Calculated properties

wurtzite BeO (P63mc), Sr on Be's site, with the pure elements as reservoirs / rev-vdW-DF2 with HSE06 band edges (remark: not converged with the cell's size; not checked against measurements) / ΔH_f (E_F = E_VBM + E_g/2): 5.66 eV / favoured charge state with the Fermi energy at the middle of the band gap: 0.00 e
gas-phase dissociative ionization e⁻ + VH(NHMe)3 → V(NHMe)3⁺ + H + 2 e⁻ / PBE0-D3(BJ)//ωB97X-D3(BJ) (remark: not checked against measurements) / thermodynamic threshold energy at 0 K: 8.50 eV
the aqueous oxidation of the Si-Ge bond of SiH(GeH3)(OH)-GeH3 (a cluster model of SiGe) by H2O2 with F⁻, 3 further explicit waters, etchant at 1 mol/L, its parts already together, multistep oxidation / LC-ωPBE-D3(BJ)/SMD//B3LYP-D4 (remark: this method missed its lab check) / Gibbs free energy of association of the separated reactants into the reactant complex at 25 °C: 9.3 kJ mol⁻¹ / Gibbs free energy of the first transition state (Si-O bond formation and H transfer) relative to the separated reactants at 25 °C: 64.7 kJ mol⁻¹ / relative Gibbs energy of the intermediate adduct (25 °C, separated reactants taken as zero): 52.3 kJ mol⁻¹ / TS2 Gibbs energy relative to the reactant asymptote, Ge-O forming, Si-Ge breaking, O-O breaking, 2 H transfers, 25 °C: 88.3 kJ mol⁻¹ / product-complex free energy at 25 °C, referenced to the free reactants: -440.3 kJ mol⁻¹
amorphous InGaZnO4 with 6.9 OH per nm², band of the bend of OH bonded to Ga (mixed with the bend of OH bonded to two Zn; one mode per cell) at the reacting site after the step O-H* + O-ZnEt* → (O)2Zn* + C2H6 (earlier: ZnEt2 binds at O-H and loses Et as C2H6), 1.2 nm² cell / DFT-PBEsol (remark: such values missed their lab check in r2SCAN+rVV10; one small patch, and a learned potential made the glass; the product may have lower forms) / harmonic frequency: 824 1/cm
bare Si(111)-2×2 with adatoms, band of the symmetric Si-H stretch of SiH2 bonded to C and Si (one mode per cell) at the reacting site after the step SiH3CH3(g) → SiH2CH3* + H* (at an adatom and the nearest rest atom (bare Si and bare Si)), 1.5 nm² cell / rev-vdW-DF2 (remark: not checked against measurements; the product may have lower forms) / I_IR per cell (E ⊥ surface): 7.5 km/mol
bare Cu(111), ordered monolayer of the carboxylic acid C8H8O2 (R-COOH → RCOO* + ½ H2, R = benzyl), 4.55 molecules per nm², 2 per cell / optB88-vdW on rev-vdW-DF2 geometries (remark: not checked against measurements; noisy by about 0.05 eV) / φ (uncoated substrate): 5.09 eV
hydroxylated m-HfO2(001), 7.6 bridging OH groups per nm², ordered monolayer of the aminosilane C12H29NSi (O-H* + R-SiMe2(NMe2) → O-SiMe2R* + HNMe2, R = octyl), 2.53 molecules per nm², 2 per cell / optB88-vdW on rev-vdW-DF2 geometries (remark: this kind of calculation missed its lab check; such changes were mostly too negative) / coating-induced work function change Δφ from the vacuum level shift under flat-band conditions: -0.36 eV
oxidation of Si(OH)2F-CH2SiH3 at its Si-C bond by HO2⁻ ion in water (cluster model of SiC or SiCO), 3 further explicit waters, etchant at 1 mol/L, multistep oxidation / LC-ωPBE-D3(BJ)/SMD//B3LYP-D4 (remark: this method missed its lab check; the change with temperature is unreliable) / base-10 logarithm of the per-bond Eyring rate in s⁻¹ at 80 °C and an etchant concentration of 1 mol L⁻¹: -10.8
elementary step SiCl4* → SiCl3* + Cl* on Si-terminated MoSi2(112) (tetragonal phase) at an initial Cl* coverage of 8.1 nm⁻², 1.24 nm² cell / RPBE//rev-vdW-DF2 (remark: the surface itself rearranges; the layer has a lower arrangement that the search missed; the saddle has no imaginary mode on a rigid slab; the layer rearranges into a higher form than its reference, and a lower one may exist; may include a further rebuilding of the surface; the saddle is mainly another motion than the bond's breaking; the reactant is unbound in this method, so this means little) / reaction barrier measured from the adsorbed reactant: 3.71 eV
bare (-111) surface of monoclinic ZrO2, C atom (bonded to 3 H and C; 2.1 Å above the adsorbate-free surface's top heavy atom; one of 2 alike) of intact adsorbed GaEt3, coverage 0.75 per nm² / r2SCAN on r2SCAN+rVV10 geometries / Bader charge on C in the ground state: 0.01 e / Q_Bader of C (final state, incl. core-hole charge): -1.09 e / ΔN_Bader of the adsorbate (core-hole state minus ground state, overestimates charge transfer): 0.10 / difference between the highest and lowest initial-state C 1s shifts of like atoms: 0.06 eV
CuAu-I ordered As2GaIn (P-4m2, #115), Si-H pair (Si_In–H_i), In and Ga in alternate (001) planes (the real alloy is mostly random), charge 0, Cs symmetry, local vibrational mode: the 3rd highest of 5, a bend or wag of H across its bond to Si / PBEsol at r2SCAN's lattice / harmonic wavenumber for a supercell of 64 lattice sites with single-k-point sampling: 750 1/cm
β-CSi, O at the C position (O_C), net spin 0 μB at charge +2 and 1 μB at charge +1 / HISS (remark: this method missed its lab check) / ε(+/2+) − E_v: 2.41 eV / E_c − ε(+/2+): 0.34 eV
cleavage of the Si–O bond in Si(OH)3-OSi(CH3)3 (a model cluster for a silylated oxide or low-k dielectric) by aqueous OH⁻, 3 further explicit waters, etchant at 1 mol/L, associative path / B3LYP-D4/C-PCM (remark: this method missed its lab check) / free energy rise between the two structures that determine the ωB97M-V barrier (25 °C): 69.9 kJ mol⁻¹
aqueous complexation reaction [Ce(H2O)8]³⁺ + H2P2O7²⁻ = [Ce(H2P2O7)(H2O)7]⁺ + H2O, ligand, in any protonation state: pyrophosphate / r2SCAN-D4/SMD//B3LYP-D4 with no outer waters (remark: the same calculation in ωB97M-V/SMD missed its lab check; the method's mean absolute error on like measurements is 10.1 log units; Ce's f orbital was held fixed, which can move it by several kJ/mol) / binding constant expressed as log10 K at 25 °C: 15.0
Ti(C6H6)2* → Ti(C6H6)* + C6H6* on C54-TiSi2(111) (Si-terminated) with 8.8 Si/nm² preadsorbed, 1.82 nm² cell / rev-vdW-DF2 (remark: this method missed its lab check on clean surfaces' barriers; the search may have missed a lower arrangement of the layer; DFT didn't follow the whole path) / reaction barrier measured from the adsorbed reactant: 0.95 eV / transition-state energy relative to the gas-phase reactant: -1.06 eV
hexagonal NNb (P-6m2, #187), C trapped at a vacancy of Nb, C next to 1 N, host N displaced off the lattice sites / RPBE on rescaled r2SCAN geometries (remark: not checked against measurements) / interstitial C–vacancy binding energy without zero-point correction (positive = attractive): 1.97 eV / zero-point-corrected vacancy binding energy E_bind of interstitial C (ZPE from r2SCAN, positive when binding is favorable): 1.98 eV